DFT results

mBEEF run on CuAuSn (F-43m), neutral Sn-on-Au antisite defect, 24-site supercell finished: density of states within about 0.4 eV of the Fermi energy = 0.355 states/eV per atom
HSE run on V12Ga3Sn (Pmmm), neutral vanadium-on-Ga antisite defect (site 1 of 2), 32-site supercell finished: density of states within about 0.4 eV of the Fermi energy = 0.900 states/eV per atom
r²SCAN+rVV10 run on Pt2Sn3 (P63/mmc), W substituting for Sn (10-fold site), 16.7% W finished: density of states within about 0.4 eV of the Fermi energy = 0.459 states/eV per atom
OFR2 run on SrMgPt2Si2 (P-3m1), neutral missing Sr atom, 54-site supercell finished: density of states within about 0.4 eV of the Fermi energy = 0.401 states/eV per atom
r²SCAN run on ZrAuInSn (Pmmm), neutral Au vacancy, 32-atom cell finished: density of states within about 0.4 eV of the Fermi energy = 0.394 states/eV per atom
r²SCAN run on ScRhAu2 (P4/mmm) finished: density of states within about 0.4 eV of the Fermi energy = 0.167 states/eV per atom
TM run on Y2PdCuAl4 (Amm2), Au at the Cu position, 1-in-4 replacement finished: density of states within about 0.4 eV of the Fermi energy = 0.337 states/eV per atom
r²SCAN run on rock-salt InAs (Fm-3m), neutral As vacancy, 32-atom cell finished: density of states within about 0.4 eV of the Fermi energy = 0.417 states/eV per atom
SCAN run on HfMoN2 (P-6m2) finished: density of states within about 0.4 eV of the Fermi energy = 0.419 states/eV per atom
r²SCAN run on LaCu2Sb2Se2O4 (I4/mmm), Co at the Cu position, 1-in-8 replacement finished: density of states within about 0.4 eV of the Fermi energy = 0.237 states/eV per atom, electron spin polarization in an energy window around EF = 2.31 %, total magnetic moment per cell = 2.644 μ_B, maximum atom-resolved spin moment = 2.196 μ_B
MS1 run on r-TiAl2 finished: density of states within about 0.4 eV of the Fermi energy = 0.420 states/eV per atom
r²SCAN+SOC run on ordered Hf0.5Zr4.5Ga3O (P1), far configuration finished: density of states within about 0.4 eV of the Fermi energy = 0.541 states/eV per atom
HSE run on Y5Ga2Sn (Fmmm), Sb at the Sn position, 1-in-4 replacement finished: density of states within about 0.4 eV of the Fermi energy = 0.694 states/eV per atom
HSE run on Sc6Ga2N (Fm-3m), Cd at the Ga position, 1-in-8 replacement finished: density of states within about 0.4 eV of the Fermi energy = 0.674 states/eV per atom
r²SCAN+rVV10 run on W4NiIr5Co6 (Pmm2), middle pair finished: density of states within about 0.4 eV of the Fermi energy = 0.532 states/eV per atom, electron spin polarization in an energy window around EF = 7.12 %, total magnetic moment per cell = 12.39 μ_B, maximum atom-resolved spin moment = 1.518 μ_B
SG4 run on BiIn2Sb3Te9 (P1), neutral F interstitial defect, 30-site supercell finished: density of states within about 0.4 eV of the Fermi energy = 0.364 states/eV per atom
DFT-LDA run on Sr2Ni4AlGe3 (P-4m2) finished: density of states within about 0.4 eV of the Fermi energy = 0.685 states/eV per atom
v2-sregTM run on Hf2Nb2CN3 (P4/mmm), neutral C vacancy, 32-atom cell finished: density of states within about 0.4 eV of the Fermi energy = 0.397 states/eV per atom
HSE run on Ta2Nb3VN6 (P-6m2), Sn at the Nb position (site 2 of 2), 1-in-12 replacement finished: density of states within about 0.4 eV of the Fermi energy = 0.192 states/eV per atom
r²SCAN run on CaRhAl11 (P-1), neutral Ca-on-Al antisite (next to 10 Al), 26-atom cell finished: density of states within about 0.4 eV of the Fermi energy = 0.367 states/eV per atom
r²SCAN+SOC run on La2Cr2C3 (C2/m) finished: density of states within about 0.4 eV of the Fermi energy = 0.642 states/eV per atom
AM05 run on IrGe2 (C2/m), neutral missing Ge atom (site 3 of 3), 36-site supercell finished: density of states within about 0.4 eV of the Fermi energy = 0.413 states/eV per atom
LAK run on Zr4C2SbAs (P-6m2) finished: density of states within about 0.4 eV of the Fermi energy = 0.432 states/eV per atom
r²SCAN run on Fe3Co5 (P4mm), Cr at the Fe position (site 1 of 3), 1-in-12 replacement finished: density of states within about 0.4 eV of the Fermi energy = 0.681 states/eV per atom, electron spin polarization in an energy window around EF = -51.89 %, total magnetic moment per cell = 71.39 μ_B, maximum atom-resolved spin moment = 3.055 μ_B